- near-interfacial O_i defect in an a-Al2O3/a-InGaZnO4 stack, 0.9 Å into the amorphous Al2O3 from interface 2, bonded to 2 O at charge +2, bonded to 3 Al at charge -2: HISS (remark: one site in one model; the glass itself may hold the carrier; its depth differs with its charge; the same calculation in HSE06 missed its lab check) (+2/+1) charge transition level above the a-InGaZnO4 VBM 0.53 eV